harmonic transition-state theory on rev-vdW-DF2 gives the reaction Al(acac)(CH3)2* → Al(CH3)2* + acac* on Al/Cu-terminated θ-CuAl2(101) (acac: acetylacetonate) (remark: this method missed its lab check on barriers; the barrier may be far too high, as the path may not begin at the reactant's lowest pose; DFT didn't follow the whole path) a log10 k_fwd (s⁻¹) at 200 °C of 6.2, a log10 k_fwd (s⁻¹) at 300 °C of 7.6, a log10 k_fwd (s⁻¹) at 400 °C of 8.6, a common logarithm of the rate constant of the back reaction in s⁻¹ per site, at 300 °C and unit coverages of 7.7 and a log10 of the reactive sticking coefficient at 300 °C of -2.5.
harmonic transition-state theory on optB88-vdW//rev-vdW-DF2 predicts that CCCH2CH2C(O)O* → CCCH2CH2CO* + O* on Ir(100) (remark: the same calculation in rev-vdW-DF2 missed its lab check on barriers) has a log10 k_fwd (s⁻¹) at 200 °C of 9.1, a log10 k_fwd (s⁻¹) at 300 °C of 9.6, a log10 k_fwd (s⁻¹) at 400 °C of 10.0 and a common logarithm of the rate constant of the back reaction in s⁻¹ per site, at 300 °C and unit coverages of 8.0.
harmonic transition-state theory on RPBE//rev-vdW-DF2 predicts that CH3OH(ads) → CH2OH(ads) + H(ads) on Mo(321) at a Cl precoverage of 7.2 nm⁻² (supercell area of 1.11 nm²) has a log10 k_fwd (s⁻¹) at 200 °C of -1.3, a log10 k_fwd (s⁻¹) at 300 °C of 1.2, a log10 k_fwd (s⁻¹) at 400 °C of 2.9, a common logarithm of the rate constant of the back reaction in s⁻¹ per site, at 300 °C and unit coverages of 4.5 and a log10 of the reactive sticking coefficient at 300 °C, neglecting site blocking by the layer of -15.3.
harmonic transition-state theory on optB88-vdW//rev-vdW-DF2 predicts that the reaction Ru(CH3)Cp(CO)2* → Ru(CH3)Cp(CO)* + CO* on Ru(0001) precovered with 1.9 (Cp) per nm² (supercell area of 1.59 nm²) (remark: the same calculation in rev-vdW-DF2 missed its lab check on clean surfaces' barriers; may be too fast, as any rise to the separated fragments isn't counted) has a log10 k_fwd (s⁻¹) at 200 °C of 11.7, a log10 k_fwd (s⁻¹) at 300 °C of 12.1, a log10 k_fwd (s⁻¹) at 400 °C of 12.3 and a log10 of the reactive sticking coefficient at 300 °C, neglecting site blocking by the layer of 0.0.
harmonic transition-state theory on RPBE//rev-vdW-DF2 gives CH3F* → CH3* + F* on Rh(100) (remark: a lower path, on which other bonds change too, may exist; the reactant is unbound in this method, so this means little) a log10 k_fwd (s⁻¹) at 200 °C of -3.3, a log10 k_fwd (s⁻¹) at 300 °C of -0.5 and a log10 k_fwd (s⁻¹) at 400 °C of 1.5.
harmonic transition-state theory on r2SCAN+rVV10//rev-vdW-DF2 gives the reaction Al(Cp)* → Al* + (Cp)* on Al-terminated NiAl(100) (remark: the same calculation in rev-vdW-DF2 missed its lab check on barriers; an adsorbate's ring lies on the surface, and has nearly left its metal; the barrier may be far too high, as the path may not begin at the reactant's lowest pose) a log10 k_fwd (s⁻¹) at 200 °C of 6.8, a log10 k_fwd (s⁻¹) at 300 °C of 7.9 and a log10 k_fwd (s⁻¹) at 400 °C of 8.8.